Computed values

Task: estimate the AK13 result for the barium scandium bismuth oxide Ba₂ScBiO₆ in Fm-3m (remark: doubtful).
Answer: hole mass (harmonic mean over directions) 1.439 m_e

Q: What does PBEsol give for KLi2IrH6 in P-3m1 (remark: doubtful: two programs disagree under PBEsol)?
A: The hole mass (harmonic mean over directions) is 1.401 m_e.

Q: What does r2SCAN give for Lu2Te3 in R-3m?
A: The hole mass (harmonic mean over directions) is 0.436 m_e and the median energy of the optical transitions is 4.295 eV.

Q: What does r2SCAN give for the strontium uranium nickel oxide Sr₂UNiO₆ in Fm-3m (remark: doubtful)?
A: The hole mass (harmonic mean over directions) is 1.555 m_e, the shear modulus (Hill average) is 54.71 GPa, the Young's modulus (Hill average) is 144.6 GPa, the elastic constant C11 is 220.6 GPa, the elastic constant C12 is 92.06 GPa and the elastic constant C44 is 49.12 GPa.